At the rev-vdW-DF2 level, the reaction CH3CC* → CH2CC* + H* on Al/Ru-terminated RuAl(110) (remark: not checked against measurements) shows a reaction energy (each species adsorbed separately) of 0.13 eV.
At the ωB97M-V//r2SCAN+rVV10 level, the ligand transfer F* + Ga(NMe2)3 → NMe2* + GaF(NMe2)2, which hands NMe2 to a top Si atom (originally bonded to 3 O and 1 F) on a-SiO₂ with 4.1 F/nm² (1.45 nm² cell) (remark: not checked against measurements; one patch of a glass that a learned potential made; other bonds change too; the surface is metastable, as it has a lower form) shows a reaction energy (from the separated reactants to the separated products) of -0.03 eV, a reaction energy (from the separated reactants to the adsorbed products, before desorption) of -1.05 eV and a desorption energy of the gaseous product of 1.02 eV.
According to RPBE//rev-vdW-DF2, the formation of adsorbed 1,3-cyclohexadiene and O* from cyclo[CH(O)CHCH₂CH₂CHCH]* on Ir(100) (chd: 1,3-cyclohexadiene) (remark: not checked against measurements) has a reaction energy (each species adsorbed separately) of -0.51 eV.
According to r2SCAN+rVV10, the reaction Zr-O + H2 → Zr-H + H-O of one molecule with one Zr-O bond in non-crystalline Zr₂Al₂O₇ (mean over 3 typical bonds) (remark: this method missed its lab check on reaction energies; a learned potential made the glass; the search is unsure in glasses with a metal; at some sites the attacked bond doesn't fully break) has a reaction energy (from the free gas and the empty glass, negative if favourable) of 1.81 eV.
At the RPBE//rev-vdW-DF2 level, scission of surface-bound SiHCH₃ into surface-bound CH₃ and SiH on the Si/Ti termination of Ti₅Si₃(0001) (remark: not checked against measurements; the program warned about an electronic state) shows a reaction energy (each species adsorbed separately) of -0.26 eV.
At the r2SCAN+rVV10 level, the etch step HCl(g) → Cl (on 1 Zr) + H (on 1 O) (HCl splitting its H-Cl bond, starting over Zr and O) on hydroxylated monoclinic ZrO2(001), with 7.5 bridging OH per nm² (1.07 nm² cell) (remark: not checked against measurements) shows a reaction energy (from the separated reactants to the product) of -1.53 eV.
At the RPBE//rev-vdW-DF2 level, the reaction Al(Me-amd)I* → AlI* + Me-amd* on Al/Cu-terminated η2-CuAl(001) (axes b < c < a) (Me-amd: N,N'-dimethylacetamidinate) (remark: this method puts whole depositions too far uphill) shows a reaction energy (each species adsorbed separately) of 0.07 eV.
According to r2SCAN+rVV10//rev-vdW-DF2, the reaction MoO(OH)Br2* → MoOBr2* + OH* on Si-terminated Mo5Si3(110) (remark: this method puts whole depositions too far uphill) has a reaction energy (each species adsorbed separately) of -0.24 eV.